DFT results

[r2SCAN+rVV10//rev-vdW-DF2] CH₃CH(CH₂)CH₃ adsorbed on Al/Rh-terminated RhAl(110), cell cross-section 1.01 nm^2 (remark: not checked against measurements; lies above a mixture of thinner and denser layers in rev-vdW-DF2): mean formation energy per adsorbate (2.0 per nm², against CH4(g) and H2(g)) = 2.53 eV
[r2SCAN+rVV10] clean W(110), surface W atom (bonded to H and 10 W, and to N and C of the adsorbate; 0.2 Å above the adsorbate-free surface's top heavy atom; one of 2 alike) beside reacted Ti(NMe2)4 (split into C8H23N4Ti (on W) and H (on W)), θ = 0.88 nm⁻² (remark: other products may be lower): bond length W-H = 1.90 Å, shortest bond length W-W = 2.68 Å, longest bond length W-W = 3.33 Å, bond length W-N (to the adsorbate) = 2.21 Å, bond length W-C (to the adsorbate) = 2.27 Å
[CCSD(T)//ωB97X-D3(BJ)] gas-phase ion-pair formation e⁻ + Si(O)HMe → SiHMe⁺ + O⁻ + e⁻ (remark: not checked against measurements): thermochemical threshold energy at 0 K = 13.42 eV
[RPBE//rev-vdW-DF2] CH₂CHCHCO* dissociation to CHCHCHCO* + H* at the (0001) surface of ruthenium (remark: not checked against measurements): reaction energy (each species adsorbed separately) = -0.24 eV
[RPBE//r2SCAN+rVV10] AlN(10-10), with one NH2 on each top Al and one H on each top N, reaction N-H* + Sn(NMe2)4 → N-Sn(NMe2)3* + HNMe2 (first ligand exchange), 0.93 nm² cell (remark: r2SCAN+rVV10 missed its lab check on barriers; a higher saddle may lie on the way; a lower path may exist; crowded by its periodic images): activation barrier (from the adsorbed state) = 2.41 eV, transition-state energy (relative to the separated reactants) = 3.08 eV, reverse barrier (from the adsorbed products) = 0.78 eV, overall barrier (largest rise from any state to a later one, desorption included) = 3.08 eV
[RPBE + defect scattering theory] TaSi2 (space group P6222), interstitial P (remark: not checked against measurements): residual resistivity in the dilute limit (averaged over directions) = 60.0 μΩ cm per at.%
[r2SCAN with HSE06 band edges] Ta₃N₅ (space group Cmcm), C_{N} center, substitutional on Wyckoff letter c (multiplicity 4), tantalum coordination number 4, mean neighbour distance 2.14 Å (remark: an unsure finite-size correction; a charge may not be stable; this method missed its lab check): transition level above valence band (+5/-1) = 1.14 eV, transition level below conduction band (+5/-1) = 1.13 eV
[HSE06 on r2SCAN geometries] amorphous oxide with a metal composition of In:Ga:Zn = 5:1:3, Zn atom (bonded to 4 O; 2.56 Å from the defect) at an O vacancy holding two H (charge +2; as one H on metal and a hydroxyl; the missing O was bonded to 2 In and 1 Zn; nearest metals In at 2.0 Å, In at 2.1 Å, Zn at 2.3 Å, In at 3.2 Å and Zn at 3.3 Å) (remark: such values missed their lab check; a learned potential made the glass; the sign means little, as η is near 1): quadrupole coupling C_Q of ⁶⁷Zn = -22.7 MHz
[RPBE] Co_3 cluster on TiN(111) with O at 100% of the next-layer N sites, non-reacted adsorption configuration (remark: the same calculation in r2SCAN+rVV10 missed its lab check; rests on an intact structure that is metastable against reacting with the surface; an idealized termination): energy of the heaped or upright form less the flat-lying form = 0.06 eV
[r2SCAN molecular dynamics] β-Si3N4(0001) with 6.0 F and 6.0 NH per nm², recoil ejection of H from the surface, primary knock-on atom H, 0.45 Å deeper than the outermost atom, 1 H–N bond to the slab, directed along the normal toward vacuum, 1.50 nm² cell, 0 K (remark: not checked against measurements): threshold recoil energy = 5.31 eV, ratio of the threshold recoil energy to the frozen-atom removal energy = 1.06
[r2SCAN+rVV10] freestanding TiO₂ thin film with (110) surfaces and 3 cation layers derived from the orthorhombic α-PbO₂-type structure (Pbcn), indices in the a, b, c = 4.5, 5.5, 4.9 Å setting, adsorbate-free (remark: not checked against measurements; these methods wrongly put other TiO2 phases below rutile): energy relative to the bulk rutile (P42/mnm) phase = 461.9 meV per cation, energy of the crystal that it was cut from relative to the bulk rutile (P42/mnm) phase = -26.6 meV per cation
[transition-state theory on optB88-vdW//r2SCAN+rVV10] a-Al₂O₃ (7.2 OH/nm²), reaction Ru(tmm)(CO)3 → Ru(tmm)(CO)2* + CO (Ru(tmm)(CO)3 = tricarbonyl(trimethylenemethane)ruthenium) at a full inhibitor layer of butylphosphonic acid (bound by BuPO3H2 + OH* → PC4H10O3* + H2O; 5.4 per nm²), less one molecule per cell,, 1.11 nm² supercell, gas pressure 10 Pa (remark: not checked against measurements; a structure isn't fully relaxed; from a constrained structure, not a true saddle; one patch of a glass that a learned potential made; other bonds change too; the reference layer relaxed to a lower form; the slab has a lower form; with estimated vibrations): log10 of the rate constant of the reaction from the adsorbed state in s⁻¹ (250 °C) = -48.4
[rev-vdW-DF2] palladium film strained to the in-plane lattice constant of bare TiN(100) (remark: the same calculation in r2SCAN+rVV10 missed its lab check on wetting): energy per atom to add monolayer 1 from the unstrained bulk metal (negative if it wets) = 0.65 eV, energy per atom to add monolayer 2 from the unstrained bulk metal = -0.12 eV, energy per atom to add monolayer 3 from the unstrained bulk metal = 0.13 eV, change in surface energy from the first monolayer, against the bulk metal = 1.17 J/m², binding energy per atom of the first monolayer against free atoms (positive if bound) = 3.37 eV
[transition-state theory on r2SCAN+rVV10] amorphous HfO2 with 6.7 OH per nm², bis(ethylcyclopentadienyl)ruthenium adsorbed on a full inhibitor layer of aniline (bound by aniline + OH* → C6H6N* + H2O; 4.2 per nm²), 1.19 nm² cell, gas at 10 Pa (remark: not checked against measurements; one patch of a glass that a learned potential made; with estimated vibrations): log10 of the equilibrium fractional coverage by the intact molecule, ignoring reactions (250 °C) = -7.7
[r2SCAN-D4//ωB97X-D3(BJ)] gaseous Ti(OH), name: hydroxotitanium (remark: not checked against measurements): anion vertical detachment energy = 0.62 eV
[rev-vdW-DF2] SiHI* -> SiI* + H* on RhSi(011) with the MnP structure, Si-terminated, in the b < a < c setting (remark: not checked against measurements): reaction energy (each species adsorbed separately) = 0.15 eV